Simulation summary

r2SCAN+rVV10 run on tetragonal (P42/nmc) Hf0.5Zr0.5O2 with Gd on 6.25% of the cation sites and compensating vacancies on 1.56% of the O sites, clamped to the polar phase's (111) plane at +1% biaxial strain, in its own lowest orientation, one quasi-random Hf15Zr15Gd2O63 cell (remark: the tetragonal cell is distorted, and is tetragonal only on average) finished: average Bader charge of Gd = 2.22 e, average Bader charge of Hf = 2.72 e, average Bader charge of Zr = 2.70 e, average Bader charge of O = -1.36 e